When a (010) film of AuAsTe (about 8 Å thick (on the ordered crystal's own axes), with Sb for the outermost As) is calculated with HSE03, the work function φ is 4.51 eV. When the (001) surface of CrRu3 (space group Pmmn) (9.2 Å film) is calculated with DFT-PBEsol, the work function φ is 4.76 eV. We ran DFT (LDA) on the (11-20) surface plane of AuScSi (space group P-6m2) (thickness t = 6.3 Å) and found that its work function φ is 4.56 eV. When the (1 1 0) surface plane of AlMgPdPt (space group F-43m) (thickness t = 8.7 Å) is calculated with DFT-r2SCAN, the work function φ is 4.48 eV. We ran r²SCAN+SOC on the (100) surface of Y2Sb (space group P4/nmm) (4.4 Å film) and found that its work function φ is 3.27 eV. When a (10-10) film of cadmium(II) oxide (thickness of about 13 Å, with substitution of the outermost O by Te) is calculated with DFT-HSE06 (remark: doubtful), the work function φ is 4.07 eV. We ran DFT-HSE06 on the (110) surface of NbPt4Pd2 (space group C2/m) (10.7 Å film) and found that its work function φ is 5.06 eV. When the (1 1 1) surface plane of In2NTi6 (space group Fm-3m) (thickness t = 14.3 Å) is calculated with DFT-HSE06, the work function φ is 4.57 eV. We ran DFT-PBEsol on the (1 1 0) surface plane of Ag2Au7In2 (space group C2/m) (thickness t = 12.4 Å) (remark: doubtful: the cells may differ in a second way, such as a distortion that only some of them made, so their differences needn't come from the stated change) and found that its work function φ is 4.48 eV. We ran DFT-PBEsol on the (0 0 1) surface plane of PtRhSr4 (space group C2/c) (thickness t = 8.3 Å) and found that its work function φ is 2.75 eV. When the (0 0 1) surface plane of Ag5Pt7 (space group C2/m) (thickness t = 6.9 Å) is calculated with DFT-HSE06, the work function φ is 5.38 eV. We ran HSE03 on the (11-20) surface plane of Ca5Pb3Zn (space group P6_3/mcm) (thickness t = 9.4 Å) and found that its work function φ is 3.42 eV. When the (100) surface of SrRhGa (space group P4/nmm) (8.7 Å film) is calculated with DFT-PBEsol, the work function φ is 3.13 eV. When the (1 0 0) surface plane of IrNiSb2Sr (space group P4/nmm) (thickness t = 13.6 Å) is calculated with DFT-r2SCAN, the work function φ is 3.99 eV. We ran optB88-vdW on the (1 1 0) surface plane of ordered Hf0.5Zr0.5Si (space group P4/mmm) (thickness t = 13.3 Å) and found that its work function φ is 4.70 eV. When a neutral vacant palladium site in a sheet of GePdSe4 (simulation box of 36 atoms) is calculated with DFT-r2SCAN, the work function φ is 5.95 eV. When the (1 1 0) surface plane of MoSnTi (space group I4/mmm) (thickness t = 6.7 Å) is calculated with DFT-HSE06, the work function φ is 4.51 eV. We ran HISS on the (1 0 0) surface plane of Ba3Ge2Mg (space group Ibam) (thickness t = 11.5 Å) and found that its work function φ is 2.72 eV. We ran optPBE-vdW on the (1 1 0) surface plane of AlCuNi2 (space group Pmmm) (thickness t = 8.2 Å) and found that its work function φ is 4.97 eV. When the (100) surface of BaSr2Zn4 (space group Immm) (4.4 Å film) is calculated with r²SCAN+SOC, the work function φ is 2.53 eV. We ran r²SCAN+rVV10 on the (100) surface of AgIn8 (space group I4/mmm) (19.6 Å film) and found that its work function φ is 4.03 eV. We ran HISS on the (100) surface of Rh3Pt (space group I4/mmm) (9.5 Å film) and found that its work function φ is 5.45 eV. We ran DFT-PBEsol on the (1 0 0) surface plane of CoMoNi2Si5 (space group Imm2) (thickness t = 5.7 Å) and found that its work function φ is 4.74 eV. When the (1 0 0) surface plane of ordered Sb2Se0.5Te2.5 (space group Imm2) (thickness t = 4.3 Å) is calculated with SCAN+rVV10, the work function φ is 4.19 eV.